Calculated properties

C7H13NO8 (P21) by r²SCAN+rVV10 -> electron effective mass 8.60 m_0
In2Hg3S6 (R3, No. 146) by r²SCAN+rVV10 -> electron effective mass 0.15 m_0
TiIn2MgO6 (R3, No. 146) by r2SCAN meta-GGA -> electron effective mass 0.50 m_0
Cd3RbBr7 (C2/m, No. 12) by r²SCAN+rVV10 -> electron effective mass 0.34 m_0
Pu3NpK3Te8 (R-3m, No. 166) by r²SCAN+rVV10 -> electron effective mass 4.50 m_0
AcKTe2 (R-3m, No. 166) by r²SCAN+rVV10 -> electron effective mass 0.49 m_0
HfTeSe4 (P2/m, No. 10) by r²SCAN+rVV10 -> electron effective mass 0.24 m_0
VCuTl2Cl6 (P-3m1, No. 164) by r²SCAN+U+rVV10 -> electron effective mass 2.30 m_0
Re2O5(SO4)2 (Pba2) by r²SCAN+rVV10 -> electron effective mass 18.00 m_0
C12H18N8O2 (P-1, No. 2) by r²SCAN+rVV10 -> electron effective mass 5.90 m_0
C16H18N4O2 (P-1, No. 2) by r²SCAN+rVV10 -> electron effective mass 4.80 m_0
HfLi2K2S4 (C2/m, No. 12) by r2SCAN meta-GGA -> electron effective mass 0.58 m_0
Mg2CaSbN (P4/mmm, No. 123) by r2SCAN meta-GGA -> electron effective mass 0.13 m_0
Ba3MoN4 (Pbca) by r2SCAN meta-GGA -> electron effective mass 1.00 m_0
NbInF6 (R-3, No. 148) by r2SCAN meta-GGA -> electron effective mass 8.40 m_0
GdK3Sb2O6 (P-3m1, No. 164) by r2SCAN meta-GGA -> electron effective mass 0.82 m_0
β-quartz GeO2 (P6222) by r2SCAN meta-GGA -> electron effective mass 0.41 m_0
Mn3Sr4O8Cl2 (I4/mmm, No. 139) by r²SCAN+U -> electron effective mass 0.44 m_0
BeKAsO4 (I-4, No. 82) by r2SCAN meta-GGA -> electron effective mass 0.57 m_0
VAg2LiO4 (I-4, No. 82) by r2SCAN meta-GGA -> electron effective mass 0.78 m_0
HoPrRb2O4 (P2/m, No. 10) by r2SCAN meta-GGA -> electron effective mass 0.63 m_0
Co2CuF6 (P4_2/mnm, No. 136) by r²SCAN+U -> electron effective mass 4.30 m_0
C4H10N14O3 (P-1, No. 2) by r²SCAN+rVV10 -> electron effective mass 9.70 m_0
MgLa4Si3O13 (P6_3, No. 173) by r2SCAN meta-GGA -> electron effective mass 1.00 m_0